Calculated properties

[N12] SrPbP (P4/nmm), at 1.5 GPa: volume = 28.3 Å³ per atom
[GGA-PBEsol] RbVOBr4 (C2): calculated band gap = 0.70 eV
[HSE] MgY2HfO6 (R-3), on the lattice of MgLa2HfO6: calculated smallest direct gap = 5.812 eV
[HSE] In4Co4BiSb3 (P-43m) (remark: without LO-TO splitting): top optical phonon = 197 cm⁻¹
[optB88-vdW] In6AlP7 (R3m) (remark: doubtful: it includes the strain energy of another functional's geometry): energy of formation = -0.28 eV per atom
[HSE] CsNaK4I6 (C2/m) (remark: doubtful: it includes the strain energy of another functional's geometry): energy of mixing from NaK2I3 and CsK2I3 in the P-3m1 structure = 13.91 meV/atom
[r²SCAN] TiMoPd (P4/nmm): lowest optical phonon at the zone centre (negative if imaginary) = 99.17 cm⁻¹
[r²SCAN+D3(BJ)-ATM+SOC] InGa3Se4I4 (P1) (remark: doubtful: it includes the strain energy of another functional's geometry): energy of formation = -0.74 eV per atom